1. ferroelectric LiTaO3 (R3c), Bi(Ta) defect: r2SCAN net atomic charge of Bi from Bader analysis, defect charge state 0 2.69 e, net atomic charge of Bi from Bader analysis, defect charge state -2 2.05 e
2. tetragonal BaTiO3 (P4mm), Bi on Ti's site: r2SCAN (remark: the perfect host is probably unstable at 0 K) net atomic charge of Bi from Bader analysis, defect charge state +1 2.64 e, net atomic charge of Bi from Bader analysis, defect charge state -1 1.98 e
3. GaAl7N8 (Cm), Bi on Al's site, an ordered alloy, on the 4b site with 4 N neighbours at a mean 1.89 Å: r2SCAN net atomic charge of Bi from Bader analysis, defect charge state +2 1.96 e, net atomic charge of Bi from Bader analysis, defect charge state +1 1.66 e, net atomic charge of Bi from Bader analysis, defect charge state 0 1.46 e, net atomic charge of Bi from Bader analysis, defect charge state -1 0.92 e, net atomic charge of Bi from Bader analysis, defect charge state -2 0.36 e